First-principles data

[r²SCAN] orthorhombic Ti15Ga5Sn4 intermetallic in Ima2, No. 46: modulus of rigidity (G) = 68 GPa, Young's modulus (Y) = 171 GPa
[r²SCAN] trigonal Ba4RhPd3 intermetallic in P-3m1, No. 164: modulus of rigidity (G) = 14 GPa, Young's modulus (Y) = 38 GPa
[r²SCAN] LaNi4 in R-3m: modulus of rigidity (G) = 42 GPa, Young's modulus (Y) = 113 GPa
[r²SCAN] β-brass (CuZn) in Pm-3m: modulus of rigidity (G) = 41 GPa, Young's modulus (Y) = 111 GPa [lab value: shear modulus = 36.9 GPa (298 K, Hill average of single-crystal elastic constants, ultrasonic); CuZn (bcc): Young's modulus = 98.067 GPa (polycrystal)]
[r²SCAN] rhombohedral Ba9Sc2Si6O24 in R-3, No. 148: modulus of rigidity (G) = 52 GPa, Young's modulus (Y) = 132 GPa
[r²SCAN] orthorhombic aluminum tungsten nitride Al2W3N6 in Cmcm, No. 63: modulus of rigidity (G) = 113 GPa, Young's modulus (Y) = 292 GPa
[r²SCAN] monoclinic lithium nickel gallium oxide LiNi8Ga3O16 in Pm, No. 6: modulus of rigidity (G) = 75 GPa, Young's modulus (Y) = 200 GPa
[r2SCAN+rVV10] monoclinic Al17O21N3 in Cm, No. 8: modulus of rigidity (G) = 132 GPa, Young's modulus (Y) = 331 GPa